DFT results

[DFT (r2SCAN)] beta-silicon nitride, C_i, net spin 1 μB at charge +1 and 2 μB at charge 0, in a metastable form at charge +1 (remark: a lower electronic state was found; the carrier changes its orbital on the way; one vibration describes it poorly; from an extrapolated curve; such barriers missed their lab check, and real ones can be far lower): ΔEb for e⁻ capture (Marcus), initial charge state +1 = 0.70 eV, hole capture barrier Eb (classical, CCD, initial charge state q = 0) = 0.55 eV, Eb (Marcus), hole capture, q = 0 = 0.36 eV
[TASK on r2SCAN geometries] AlSb (F-43m), intrinsic stacking fault on (111), under 2% tensile biaxial strain in the plane, repeated every 49 Å (remark: not checked against measurements; a shift away from the gap comes only from the repetition): theoretical narrowing of the energy gap Eg = 0.127 eV, valence band maximum relative to that of the perfect crystal = -0.005 eV, conduction band offset relative to the perfect crystal (positive upward) = -0.131 eV
[DFT (r2SCAN)] amorphous In-Zn-O with In:Zn = 2:1, O atom (bonded to 3 In and 1 Zn; 3.01 Å from the defect) at interstitial H (charge -1; as H on metal; nearest metals In at 1.8 Å, In at 2.1 Å, In at 2.7 Å, Zn at 3.1 Å and Zn at 3.4 Å) (remark: not checked against measurements; a learned potential made the glass; usually not the lowest form at this charge; without the cell's charged background, about 0.2 eV higher per unit of positive charge; with the core hole its sign may differ): O 1s BE shift (initial state only) vs. mean O BE of the defect-free film = 0.51 eV, initial-state contribution to the O 1s binding energy shift, referenced to the same atom with no defect present = 0.27 eV
[r2SCAN+rVV10] vacuum-separated HfO2 (100) slab containing 5 cation planes and constructed from the cubic structure (space group Fm-3m), bare, held to its symmetry (remark: not checked against measurements; keeps its phase only while its symmetry is held): layer-resolved ECoN averaged over both slab faces, cation layer 1 from the surface = 5.1, layer-resolved ECoN averaged over both slab faces, cation layer 2 from the surface = 7.2, layer-resolved ECoN averaged over both slab faces, cation layer 3 from the surface = 7.8
[DFT (r2SCAN)] an N dangling bond (backed by two Si) near the interface of Si3N4 on the polar faces of Al0.25Ga0.75N, 1.8 Å into the amorphous Si3N4 from interface 2, the N face, (000-1), of Al0.25Ga0.75N against Si3N4, total charge 0, reaction: among the atoms of N• + H2, a step that breaks N-H and N-H and forms N-Si, N-H and Si-H (remark: one path at one site in one model; a more direct path may be much lower; the products have a lower arrangement; only H's modes are counted; not checked against measurements): ΔZPE of the forward barrier for H = -0.153 eV, ZPE(TS) − ZPE(initial state), D isotope = -0.109 eV, ΔE_ZPE,rev (H) = -0.044 eV, zero-point contribution to the barrier of the back reaction with deuterium = -0.031 eV, change in reaction energy due to zero-point energy, for hydrogen = -0.109 eV, ZPE correction to the reaction energy (D) = -0.077 eV
[hybrid DFT (HSE06)] diamond cubic Si (Fd-3m), Ti on Si's site, charge -1, spin 1/2, about D2d symmetry, nucleus: Ti with 4 Si at 2.50 Å, part of the defect and with the most spin (remark: transition-metal guests' couplings missed their lab check; sensitive to the k-mesh; the orbital term is left out, and may be large): ⁴⁷Ti anisotropic hyperfine coupling b (A∥ = a + 2b) = 11.2 MHz
[r2SCAN+rVV10] HF adsorbed at 2.3 nm⁻² on hydroxylated bixbyite In2O3(111) bearing 3.4 bridge-bonded OH per nm², 1.78 nm² cell (remark: a rebuilt layer, which a real surface needn't reach): mean Bader charge before modification of surface In bonded to 1 F of the added atoms = 1.93 e, mean Bader charge of surface In bonded to 1 added F, after modification = 1.99 e, mean In–O back-bond length before modification, for back bonds that stay intact, surface In bonded to 1 of the added F = 2.178 Å, mean In–O back-bond length after modification, intact back bonds of surface In bonded to 1 added F = 2.208 Å
[transition-state theory on ωB97M-V//r2SCAN+rVV10] methyl-terminated amorphous SiO2 with residual OH (2.8 Si-CH3 and 1.4 OH per nm²), a model of SiOCH, dicarbonyl(cyclopentadienyl)(ethyl)ruthenium adsorbed on a full inhibitor layer of (dimethylamino)trimethylsilane (bound by SiMe3(NMe2) + H* → SiC3H9* + C2H7N; 0.7 per nm²), 1.45 nm² cell (remark: not checked against measurements; one patch of a glass that a learned potential made; the slab may have a lower form; with estimated vibrations): kB T² d ln k_des/dT for molecular desorption at 250 °C = 0.58 eV, log10 of the molecular desorption rate constant in s⁻¹ at 150 °C = 11.0, log10 of the molecular desorption rate constant in s⁻¹ at 250 °C = 12.3
[HSE06 on r2SCAN geometries] amorphous InGaZnO4 (a-InGaZnO4), O vacancy holding two H (charge +1; as two H on metals; the missing O was bonded to 2 In, 1 Ga and 1 Zn; nearest metals In at 2.1 Å, Zn at 2.2 Å, Ga at 2.3 Å, In at 2.7 Å and Zn at 3.1 Å) (remark: not checked against measurements; a learned potential made the glass; the structure isn't a minimum in HSE06; this form is never the stable one in HSE06): standard deviation of the full EPR spectrum due to In, Ga and H hyperfine splittings = 25.8 mT, RMS field spread σB of the whole In, Ga and H EPR hyperfine pattern about its center of gravity (largest single-nucleus contribution excluded) = 18.8 mT, spin participation ratio (as a fraction of a cell of about 170 atoms) = 0.033
[r2SCAN-D4//ωB97X-D3(BJ)] reaction intermediate of TaI5 + AlCl3 → TaClI4 + AlCl2I (ligand exchange, gas phase), singlet, with both the old and the new bonds (remark: not checked against measurements): 298 K enthalpy referenced to the isolated reactants = -79.7 kJ mol⁻¹
[DFT (r2SCAN)] amorphous indium gallium zinc oxide with an atomic ratio of In:Ga:Zn = 4:1:1, O atom (bonded to 1 In and 3 Zn at 1.97 to 2.14 Å), defect-free, quenched sample 1 (remark: such values missed their lab check; a learned potential made the glass): C_Q (e²qQ/h) of ¹⁷O = 1.89 MHz, EFG asymmetry parameter η = 0.53
[r2SCAN+rVV10] MFM capacitor at 0 V (ferroelectric: tetragonal P4mm PbTiO3 (001), both electrodes: Pt (001)), 13 cation planes thick, ending in PbO, fcc Pt strained to fit the film, abrupt single-domain model, at the interface that the polarization points away from (remark: not checked against measurements): interfacial O–Pt contact density (O in the film, Pt in the electrode) = 6.6 per nm², min. contact length (film O to electrode Pt) = 1.99 Å, mean interfacial bond length between film O and electrode Pt = 1.99 Å, interfacial Pb–Pt contact density (Pb in the film, Pt in the electrode) = 6.6 per nm², min. contact length (film Pb to electrode Pt) = 2.75 Å, mean interfacial bond length between film Pb and electrode Pt = 2.75 Å
[ωB97M-V without VV10//ωB97X-D3(BJ)] gaseous Co(SiCl3)(CO)4, name: tetracarbonyl(trichlorosilyl)cobalt: net dipole moment = 2.98 D
[r2SCAN+rVV10] Cu2O(100) model of the Cu native oxide, with 5.6 bridging OH sites per nm², dicarbonyl(cyclopentadienyl)cobalt adsorbed, 1.43 nm² cell (remark: not checked against measurements): adsorption energy for molecular (undissociated) adsorption, negative if favourable = -0.80 eV
[DFT (r2SCAN)] fcc gold, N_i, in the lowest form on its migration path (remark: the same calculation in PBEsol missed its lab check): isotropic elastic dipole (positive for lattice expansion) = 12.8 eV
[DFT (PBEsol)] AlN(0001), with OH on three in four of the top Al atoms and H2O on the rest, band of the O-H stretch of hydrogen-bonded OH bonded to Al (one mode per cell), 1.0 nm² cell (remark: the slab has an unscreened polarization field): average length of the stretching bonds = 0.985 Å